Simulation summary

Task: estimate the DFT-PBEsol result for PtCuAl (I4mm, no. 107) (at 6 GPa).
Answer: mean density of states in a window of roughly ±0.2 eV centred on E_F 0.356 states/eV per atom and average electron speed at the Fermi level 8.243 10⁵ m/s